DFT results

When B in Si(001) at +1% strain under As at Δμ = −0.08 eV is calculated with LDA, the surface energy γ is 0.519 J/m², the clearing chemical potential is -0.913 eV, the mean surface stress is 1.95 N/m, the distance to the nearest phase boundary is 0.83 eV and the energy of segregation is 0.543 eV. When Si solute in (001)-oriented Ge (−3% strain) in contact with Sb at Δμ = −0.04 eV is calculated with r2SCAN, the surface energy γ is 0.279 J/m², the clearing chemical potential is -0.783 eV, the mean surface stress is -0.117 N/m, the distance to the nearest phase boundary is 0.74 eV and the energy of segregation is 0.0558 eV. When P solute in (001)-oriented Ge (−2% strain) in contact with Se at Δμ = −0.1 eV is calculated with LDA, the surface energy γ is 0.501 J/m², the mean surface stress is 1.20 N/m, the distance to the nearest phase boundary is 0.55 eV and the energy of segregation is 0.0171 eV.